First-principles data

Ti3Pt4 (I4/mmm) | optB86b-vdW | DOS within ~0.2 eV of EF: 0.762 states/eV per atom
Hg7S3SeTe3 (R3m, rhombohedral) | HSE06 hybrid DFT | ΔHf: -0.23 eV/atom
CaSc2ZrO6 (R3), +2.4% shear strain between [11-20] and [0001] | rigid-ion Morse (force field) | strain energy: 2.022 meV atom⁻¹ | stress in shear: 2.138 GPa
Ta2Nb3WC4 (Pm, monoclinic) | DFT (PBEsol) | polycrystalline longitudinal sound velocity: 6.374 km/s | transverse sound velocity vt of the polycrystalline aggregate: 3.502 km/s | Debye temperature derived from elastic moduli: 502.2 K
Tl2HfBr2I4 (C2/m, monoclinic) | HSE06 hybrid DFT | V/N: 40.7 A^3/atom
Pb3ZnSe2Te2 (Amm2, orthorhombic) | r2SCAN meta-GGA | lowest zone-center optical phonon frequency (negative if imaginary): 28.82 cm-1
β-Ga2O3 (C2/m, monoclinic), (010) biaxial strain, ε = -1.5% | HSE06 hybrid DFT | computed Eg^dir: 4.303 eV | strain energy: 5.652 meV atom⁻¹ | mean in-plane normal stress in the tension-positive convention: -5.806 GPa [measured: unstrained Ga2O3 (β, C2/m): smallest direct gap = 4.9 eV (ARPES)]
Ti2NbIn (Cmmm) | r2SCAN+D3(BJ) | V/N: 17.9 A^3/atom
RbNa2AgSO (Pmn21, orthorhombic) | SevenNet-l3i5 (machine-learned potential) | bulk modulus: 24 GPa
CaAg2GeS4 (I222, orthorhombic) | MS0 | V/N: 22.6 A^3/atom
LiZrSe2 (P-3m1, trigonal), under uniaxial strain of +1.5% in the [0001] direction | HSEsol | V/N: 19.6 A^3/atom
Y4Ga2Al (R-3m, rhombohedral), with the lattice vectors of Ca4Ga2Al | r2SCAN meta-GGA | mean distance to the closest neighbouring atom: 3.098 Å | average distance from the Y site to its first coordination shell: 3.320 Å